Q: What does HSE06-D3(BJ)//r2SCAN+rVV10 give for tricarbonyl(cycloheptatriene)molybdenum adsorbed on a full inhibitor layer of butylphosphonic acid (bound by BuPO3H2 + OH* → PC4H10O3* + H2O; 3.4 per nm²), less one molecule per cell, on amorphous SiO₂ surface with an OH density of 4.1 nm⁻² (in-plane cell area 1.45 nm²) (remark: not checked against measurements; one patch of a glass that a learned potential made; the slab has a lower form)?
A: The adsorption energy for molecular (undissociated) adsorption, negative if favorable is -0.71 eV.

Q: What does optB88-vdW//r2SCAN+rVV10 give for WCl5 adsorbed on a full inhibitor layer of butanethiol (bound by BuSH → C4H9* + S* + ½ H2; 2.7 per nm²), less one molecule per cell, on bare tungsten(110) (in-plane cell area 1.48 nm²) (remark: not checked against measurements)?
A: The adsorption energy for molecular (undissociated) adsorption, negative if favorable is -4.59 eV.

Q: What does HSE06-D3(BJ)//r2SCAN+rVV10 give for HfCl4 adsorbed on a full inhibitor layer of butanethiol (bound by BuSH + OH* → C4H9S* + H2O; 3.0 per nm²) on hydroxylated ZrO₂(-111) in the monoclinic phase, with 4.5 bridging OH/nm² (in-plane cell area 1.33 nm²) (remark: not checked against measurements)?
A: The adsorption energy for molecular (undissociated) adsorption, negative if favorable is -2.98 eV.

Task: estimate the optB88-vdW//r2SCAN+rVV10 result for (ethylcyclopentadienyl)(pyrrolyl)ruthenium adsorbed on TiN(111) + 1 ML O (next-layer N sites) + 1/3 ML H (on O) (in-plane cell area 0.93 nm²) (remark: not checked against measurements).
Answer: adsorption energy for molecular (undissociated) adsorption, negative if favorable -1.47 eV